## rhombohedral ordered Na0.5Li0.5MnCl3 (R3)
SCAN results
remark: doubtful
average electron effective mass: 5.59 m_0

## Ag2ZrCl6 (R-3)
DFT-PBEsol results
remark: doubtful
hole conductivity effective mass (directional harmonic mean): 1.956 m_0

## monoclinic AuO(001) surface (C2/c), d_slab = 10.2 Å
mBEEF results
DOS near EF (about ±0.2 eV): 0.702 states/eV per atom

## tetragonal CuIr8 (I4/mmm)
hybrid DFT (HSE06) results
theoretical energy band gap: 0.0 eV